First-principles data

Q: What does r2SCAN+rVV10 give for Ti lattice-matched in-plane to an Rh(110) substrate (θ = 1 ML) (remark: the slab's magnetism may be an artefact)?
A: The work function Φ is 3.23 eV, the d_min between first-ML atoms and substrate Rh is 2.46 Å, the q_Bader per atom (first layer) is 1.16 e, the magnitude of the Hirshfeld spin moment per top-layer atom is 0.01 μB and the d-band center of the topmost atomic layer (EF = 0) is 0.74 eV.

Q: What does rev-vdW-DF2 give for an atomic H adlayer on the Mo/Si-terminated (110) surface of tetragonal MoSi2 (surface cell area 1.25 nm²)?
A: The Φ at 8.0 adsorbates per nm² is 5.41 eV, the q_Bader per adsorbate (average, 8.0 nm⁻²) is -0.35 e, the Φ at 11.2 adsorbates per nm² is 4.95 eV, the q_Bader per adsorbate (average, 11.2 nm⁻²) is -0.38 e, the Φ at 13.6 adsorbates per nm² is 4.68 eV and the q_Bader per adsorbate (average, 13.6 nm⁻²) is -0.40 e.

Task: estimate the rev-vdW-DF2 result for NH overlayer on Cu(111) (surface cell area 0.9 nm²) (remark: at best metastable in rev-vdW-DF2).
Answer: Φ at 15.5 adsorbates per nm² 2.83 eV and q_Bader per adsorbate (average, 15.5 nm⁻²) -0.56 e

Task: estimate the r2SCAN+rVV10 result for pseudomorphic Zn on Mo(100) (2 monolayers) (remark: the slab's magnetism may be an artefact).
Answer: work function Φ 4.54 eV, d_min between first-ML atoms and substrate Mo 2.75 Å, q_Bader per atom (first layer) -0.12 e and magnitude of the Hirshfeld spin moment per top-layer atom 0.00 μB

Task: estimate the RPBE//r2SCAN+rVV10 result for initially clean Ir(111) after adsorption of 11.8 I atoms per nm² (0.76 nm² surface cell) (remark: a rebuilt layer, which a real surface needn't reach; r2SCAN+rVV10 missed its lab check on level shifts).
Answer: work function Φ 5.97 eV and work function shift with respect to the unmodified surface 0.61 eV

Task: estimate the rev-vdW-DF2 result for an atomic iodine overlayer on the Si/Ti-terminated (131) surface of C54-phase TiSi2 (a < b < c setting) (surface cell area 1.11 nm²).
Answer: Φ at 3.6 adsorbates per nm² 5.27 eV, q_Bader per adsorbate (average, 3.6 nm⁻²) -0.41 e, Φ at 4.5 adsorbates per nm² 5.17 eV, q_Bader per adsorbate (average, 4.5 nm⁻²) -0.40 e, Φ at 5.4 adsorbates per nm² 5.06 eV and q_Bader per adsorbate (average, 5.4 nm⁻²) -0.39 e

Task: estimate the RPBE//r2SCAN+rVV10 result for initially clean Ni(111) after adsorption of 4.8 Cl atoms per nm² (0.62 nm² surface cell) (remark: its electronic state is in doubt; r2SCAN+rVV10 missed its lab check on level shifts).
Answer: work function Φ 4.93 eV and work function shift with respect to the unmodified surface 0.01 eV

Task: estimate the rev-vdW-DF2 result for an ethylcyclopentadienyl adlayer on the mixed Al/Ni-terminated NiAl(110) surface (surface cell area 0.94 nm²).
Answer: Φ at 4.3 adsorbates per nm² 3.61 eV and q_Bader per adsorbate (average, 4.3 nm⁻²) -0.67 e

Q: What does rev-vdW-DF2 give for CH3 overlayer on Rh(211) (surface cell area 1.07 nm²) (remark: the surface itself rearranges; at best metastable in rev-vdW-DF2)?
A: The Φ at 14.1 adsorbates per nm² is 4.75 eV and the q_Bader per adsorbate (average, 14.1 nm⁻²) is -0.15 e.

Task: estimate the r2SCAN+rVV10 result for Re lattice-matched in-plane to an Ag(110) substrate (θ = 1 ML).
Answer: work function Φ 4.71 eV, d_min between first-ML atoms and substrate Ag 2.78 Å, q_Bader per atom (first layer) 0.13 e, magnitude of the Hirshfeld spin moment per top-layer atom 2.31 μB and d-band center of the topmost atomic layer (EF = 0) -0.55 eV

Task: estimate the PBEsol on rescaled r2SCAN geometries result for a suspended (0001)-oriented film, 4.93 nm in thickness, of molybdenum phosphide MoP (P-6m2) (atomic layers: 31, termination: Mo on both faces) (remark: this method missed its lab check on elements' work functions).
Answer: work function 4.17 eV

Q: What does PBEsol on rescaled r2SCAN geometries give for a suspended (111)-oriented film, 0.56 nm in thickness, of intermetallic PtAl (P213) (thickness: 8 atomic layers, surfaces: nonequivalent, top termination: Pt, cut 0.87 Å above the next Al layer) (remark: this method missed its lab check on elements' work functions)?
A: The work function Φ averaged over both faces is 4.78 eV.

Q: What does r2SCAN+rVV10 give for the clean (100) surface of TiN (1.78 nm² supercell)?
A: The work function Φ is 2.78 eV.

Q: What does rev-vdW-DF2 give for the NO adlayer on the Sc/Si-terminated ScSi(010) surface (c < a < b) (surface cell area 1.16 nm²) (remark: the surface itself rearranges; the program warned about an electronic state)?
A: The Φ at 3.4 adsorbates per nm² is 4.29 eV and the q_Bader per adsorbate (average, 3.4 nm⁻²) is -1.86 e.

Q: What does r2SCAN give for a free-standing [100] nanowire (d = 1.19 nm) of nickel silicide NiSi (Pnma) (48 atoms/cell, cell formula Ni24Si24) (remark: this method missed its lab check on elements' work functions)?
A: The work function is 4.78 eV.

Q: What does rev-vdW-DF2 give for an adlayer of CH on Si-terminated Mo5Si3(110) (1.01 nm² cell)?
A: The Φ at 8.0 adsorbates per nm² is 4.21 eV and the q_Bader per adsorbate (average, 8.0 nm⁻²) is -1.49 e.

Q: What does r2SCAN+rVV10 give for pseudomorphic W on V(100) (1 monolayer) (remark: the slab's magnetism may be an artefact)?
A: The work function Φ is 4.38 eV, the d_min between first-ML atoms and substrate V is 2.47 Å, the q_Bader per atom (first layer) is -0.58 e, the magnitude of the Hirshfeld spin moment per top-layer atom is 0.27 μB and the d-band center of the topmost atomic layer (EF = 0) is 0.15 eV.

Q: What does rev-vdW-DF2 give for Li (single atom) / free-standing pristine 1L 1H-TaS2 (adatom at its adsorption site, supercell with 48 sheet atoms)?
A: The adatom-side work function is 5.40 eV.

Task: estimate the rev-vdW-DF2 result for N(CH3)2 adlayer on Si-terminated NiSi2(111) (surface cell area 1.15 nm²).
Answer: Φ at 0.9 adsorbates per nm² 4.35 eV, q_Bader per adsorbate (average, 0.9 nm⁻²) -0.71 e, Φ at 1.7 adsorbates per nm² 4.11 eV, q_Bader per adsorbate (average, 1.7 nm⁻²) -0.72 e, Φ at 2.6 adsorbates per nm² 3.94 eV and q_Bader per adsorbate (average, 2.6 nm⁻²) -0.73 e

Task: estimate the r2SCAN+rVV10 result for one Cr atom on free-standing graphene with a trivacancy (adatom at its adsorption site, supercell with 69 sheet atoms).
Answer: adatom-side work function 4.45 eV

Task: estimate the rev-vdW-DF2 result for a layer of adsorbed CN on β-Mo2N(001) with mixed Mo/N termination (surface cell area 1.08 nm²).
Answer: Φ at 5.6 adsorbates per nm² 5.71 eV, q_Bader per adsorbate (average, 5.6 nm⁻²) -0.96 e, Φ at 7.4 adsorbates per nm² 6.51 eV, q_Bader per adsorbate (average, 7.4 nm⁻²) -0.80 e, Φ at 8.3 adsorbates per nm² 7.73 eV and q_Bader per adsorbate (average, 8.3 nm⁻²) -0.85 e

Q: What does r2SCAN+rVV10 give for pseudomorphic W on bare cubic TaN(100) (1 monolayer) (remark: depends on the slab's thickness, as the crystal is unstable; a soft, vacancy-free slab, unlike the real crystal; the slab's layers can slide, which moves energies by 0.2 eV)?
A: The work function Φ is 4.51 eV, the d_min between first-ML atoms and substrate N is 2.06 Å, the q_Bader per atom (first layer) is 0.10 e, the magnitude of the Hirshfeld spin moment per top-layer atom is 0.57 μB and the d-band center of the topmost atomic layer (EF = 0) is 0.13 eV.

Q: What does r2SCAN+rVV10 give for initially bare Ru(0001), after adsorbing 15.9 F per nm² (0.76 nm² cell) (remark: this method missed its lab check on level shifts)?
A: The work function Φ is 7.56 eV and the work function shift with respect to the unmodified surface is 2.48 eV.

Task: estimate the r2SCAN+rVV10 result for initially clean Pt(110) after adsorption of 13.8 Cl atoms per nm² (0.87 nm² surface cell) (remark: a rebuilt layer, which a real surface needn't reach; its electronic state is in doubt; r2SCAN+rVV10's magnetism here may be an artefact; this method missed its lab check on level shifts).
Answer: work function Φ 7.41 eV and work function shift with respect to the unmodified surface 2.07 eV

Task: estimate the RPBE on rescaled r2SCAN geometries result for a suspended (111)-oriented film, 3.07 nm in thickness, of cobalt silicide CoSi2 (Fm-3m) (30 atomic layers, Si termination top and bottom, bulk-truncated d12(Si–Co) = 0.77 Å, ordered F adatoms (8.2 nm⁻²) on the top face only) (remark: this method missed its lab check on elements' work functions).
Answer: work function Φ averaged over both faces 5.73 eV

Q: What does r2SCAN+rVV10 give for initially clean Mo(100) after adsorption of 10.1 F atoms per nm² (0.79 nm² surface cell) (remark: r2SCAN+rVV10's magnetism here may be an artefact; this method missed its lab check on level shifts)?
A: The work function Φ is 5.88 eV and the work function shift with respect to the unmodified surface is 1.73 eV.

Q: What does r2SCAN+rVV10 give for one V atom on suspended graphene with a hexa-vacancy comprising one hexagonal ring (adatom at its adsorption site, supercell with 66 sheet atoms)?
A: The adatom-side work function is 4.86 eV.

Q: What does rev-vdW-DF2 give for C adlayer on the Al-terminated θ-CuAl2(001) surface (surface cell area 1.46 nm²) (remark: the surface itself rearranges)?
A: The Φ at 8.2 adsorbates per nm² is 4.10 eV, the q_Bader per adsorbate (average, 8.2 nm⁻²) is -2.66 e, the Φ at 10.9 adsorbates per nm² is 4.33 eV and the q_Bader per adsorbate (average, 10.9 nm⁻²) is -2.53 e.

Task: estimate the r2SCAN+rVV10 result for single Li atom on free-standing graphene with a C monovacancy whose 3 edge atoms are substituted by N (adatom at its adsorption site, supercell with 71 sheet atoms).
Answer: adatom-side work function 3.96 eV

Q: What does r2SCAN+rVV10 give for Ru lattice-matched in-plane to an Ni(111) substrate (3 atomic layers)?
A: The work function Φ is 5.35 eV, the d_min between first-ML atoms and substrate Ni is 2.59 Å, the q_Bader per atom (first layer) is -0.02 e, the magnitude of the Hirshfeld spin moment per top-layer atom is 0.05 μB and the d-band center of the topmost atomic layer (EF = 0) is -1.95 eV.

Q: What does r2SCAN+rVV10 give for an isolated Ca atom on suspended graphene with a 555-777 reconstructed double vacancy (adatom at its adsorption site, supercell with 70 sheet atoms)?
A: The adatom-side work function is 2.90 eV.

Q: What does r2SCAN give for a suspended (10-10)-oriented film, 0.71 nm in thickness, of Os (P63/mmc) (6-atomic-layer slab, Os-terminated on both sides with an unrelaxed first interlayer spacing of 0.79 Å) (remark: this method missed its lab check on elements' work functions; magnetic here, unlike the bulk, perhaps spuriously)?
A: The work function is 5.20 eV.